First-principles data

[r²SCAN] Al1 As2 Na3 in Ibam: r2SCAN high-frequency relative permittivity = 6.43
[r²SCAN] B2 Fe1 in Pnma: r2SCAN high-frequency relative permittivity = 30.35
[r²SCAN] Al4 As4 Cd1 S1 in P1: r2SCAN high-frequency relative permittivity = 7.90
[r²SCAN] Cl6 Nb1 Rb1 in C2/c: r2SCAN high-frequency relative permittivity = 3.65